| Compound | System | Method | Remark | Thermodynamic threshold energy at 0 K [eV] |
|---|---|---|---|---|
| TaCl₂Br + Br⁺ + 2e⁻ channel in the electron ionization of gas-phase TaCl₂Br₂ | - | r²SCAN-D4//ωB97X-D3(BJ) | not checked against measurements; a ground state's spin is unsure | 15.72 |
| the gas-phase dissociative electron attachment e⁻ + RuOF4 → RuF4⁻ + O | - | B2GP-PLYP-D3(BJ)//ωB97X-D3(BJ) | not checked against measurements | -0.49 |
| the gas-phase dissociative ionization e⁻ + AlFBr → AlBr + F⁺ + 2 e⁻ | - | CCSD(T)//ωB97X-D3(BJ) | not checked against measurements | 21.98 |
| gas-phase dissociative electron attachment e⁻ + Ni(OH)(acac) → Ni(OH) + acac⁻ | acac: acetylacetonato | r²SCAN-D4//ωB97X-D3(BJ) | not checked against measurements | 1.69 |
| the gas-phase dissociative electron attachment e⁻ + AsH2(OEt) → AsH(OEt)⁻ + H | - | CCSD(T)//ωB97X-D3(BJ) | not checked against measurements | 1.92 |
| gas-phase dissociative electron attachment e⁻ + Sb(iPr)Cl2 → SbCl2 + iPr⁻ | - | ωB97M-V//ωB97X-D3(BJ) | not checked against measurements | 2.57 |
| gas-phase ion-pair formation e⁻ + ZrCp2Me → ZrCp2⁺ + CH3⁻ + e⁻ | - | B2GP-PLYP-D3(BJ)//ωB97X-D3(BJ) | not checked against measurements | 8.17 |
| the gas-phase dissociative electron attachment e⁻ + BH(OH)2 → B(OH)2⁻ + H | - | B2GP-PLYP-D3(BJ)//ωB97X-D3(BJ) | not checked against measurements | 4.05 |
| reaction ZrFCl(g) + e⁻ → ZrF⁺(g) + Cl(g) + 2e⁻ | - | CCSD(T)//ωB97X-D3(BJ) | not checked against measurements | 11.90 |
| reaction SiFClI₂(g) + e⁻ → SiFI₂⁺(g) + Cl(g) + 2e⁻ | - | B2GP-PLYP-D3(BJ)//ωB97X-D3(BJ) | not checked against measurements | 11.96 |
| the gas-phase ion-pair formation e⁻ + Cu(CO) → Cu⁻ + CO⁺ + e⁻ | - | PBE0-D3(BJ)//ωB97X-D3(BJ) | not checked against measurements | 13.43 |
| electron-attachment-induced cleavage of vapor-phase InH₂Cl into neutral InH₂ and the atomic chlorine anion | - | ωB97M-V//ωB97X-D3(BJ) | not checked against measurements | 0.64 |